First-principles data

Formula, Case, Method, Result
gaseous PCl2⁺, "singlet, cation of: phosphorus dichloride", ωB97X-D3(BJ), P Hirshfeld charge 0.58 e; Hirshfeld partial charge on each chlorine atom 0.21 e
gaseous P(OMe)2⁻, "singlet, anion of: dimethoxophosphorus", ωB97X-D3(BJ), P Hirshfeld charge -0.32 e; net Hirshfeld charge per methoxo group -0.34 e
gaseous PO, name: phosphorus monoxide, ωB97X-D3(BJ), P Hirshfeld charge 0.29 e; O Hirshfeld charge -0.29 e; Hirshfeld spin population on the P atom 0.78; Hirshfeld spin population on the O atom 0.22
gaseous PMe2(NEt2), name: (diethylamino)dimethylphosphine, ωB97X-D3(BJ), P Hirshfeld charge 0.14 e; net Hirshfeld charge of each methyl (CH3) ligand -0.04 e; NEt2 ligand charge (Hirshfeld) -0.06 e
gaseous P(SH)2, name: bis(sulfanyl)phosphorus, ωB97X-D3(BJ), P Hirshfeld charge 0.02 e; Hirshfeld charge q(SH) of each sulfanyl ligand -0.01 e; Hirshfeld spin population on the P atom 0.70; Hirshfeld spin population on each sulfanyl ligand 0.15
gaseous PCl2(SMe)⁺, "doublet, cation of: dichloro(methanethiolato)phosphine", ωB97X-D3(BJ), P Hirshfeld charge 0.37 e; least positive chlorine partial atomic charge (Hirshfeld) 0.13 e; max. Hirshfeld charge on one Cl atom 0.14 e; Hirshfeld charge on the methanethiolato ligand 0.37 e; Hirshfeld spin population on the P atom 0.46; minimum Cl atomic spin population (Hirshfeld) 0.11
gaseous P(iPr)Cl2, name: dichloro(isopropyl)phosphine, ωB97X-D3(BJ), P Hirshfeld charge 0.19 e; q_Hirshfeld(iPr) 0.00 e; Hirshfeld partial charge on each chlorine atom -0.10 e
gaseous POBr2⁺, "singlet, cation of: dibromooxophosphorus", ωB97X-D3(BJ), P Hirshfeld charge 0.57 e; O Hirshfeld charge -0.19 e; Hirshfeld partial charge on each bromine atom 0.31 e
gaseous PH2⁺, "singlet, cation of: phosphorus dihydride", ωB97X-D3(BJ), P Hirshfeld charge 0.81 e; Hirshfeld partial charge on each hydrogen atom 0.09 e
gaseous PH2(NHMe)⁺, "doublet, cation of: (methylamino)phosphine", ωB97X-D3(BJ), P Hirshfeld charge 0.46 e; Hirshfeld charge on each terminal H atom bonded to the central P 0.08 e; Hirshfeld charge on the methylamido ligand 0.37 e; Hirshfeld spin population on the P atom 0.47; Hirshfeld spin density on each terminal H of the central P atom 0.05; Hirshfeld spin population on the methylamido ligand 0.42
gaseous PMe, name: methylphosphorus, ωB97X-D3(BJ), P Hirshfeld charge 0.03 e; Hirshfeld charge on the CH₃ ligand -0.03 e; Hirshfeld spin population on the P atom 1.80; Hirshfeld spin on the Me ligand 0.20
gaseous PH2(SH)⁻, "doublet, anion of: (sulfanyl)phosphine", ωB97X-D3(BJ), P Hirshfeld charge -0.31 e; Hirshfeld charge on each terminal H atom bonded to the central P -0.05 e; SH group Hirshfeld charge -0.59 e; Hirshfeld spin population on the P atom 0.62; Hirshfeld spin density on each terminal H of the central P atom 0.02; Hirshfeld spin population on the sulfanyl ligand 0.34
gaseous P(vinyl)3, name: trivinylphosphine, ωB97X-D3(BJ), P Hirshfeld charge 0.13 e; least positive Hirshfeld charge on one vinyl ligand -0.06 e; most positive Hirshfeld charge on one vinyl ligand -0.02 e
gaseous P(CF3), name: (trifluoromethyl)phosphorus, ωB97X-D3(BJ), P Hirshfeld charge 0.12 e; sum of Hirshfeld atomic charges over the CF3 group -0.12 e; Hirshfeld spin population on the P atom 1.82; Hirshfeld-integrated spin density ρ_s on the trifluoromethyl group 0.17
gaseous P(tBu)⁺, "doublet, rearranged, cation of: (tert-butyl)phosphorus", ωB97X-D3(BJ), P Hirshfeld charge 0.38 e; Hirshfeld spin population on the P atom 0.50
gaseous P(tBu)Cl2, name: (tert-butyl)dichlorophosphine, ωB97X-D3(BJ), P Hirshfeld charge 0.19 e; tBu group charge (Hirshfeld) 0.00 e; Hirshfeld partial charge on each chlorine atom -0.09 e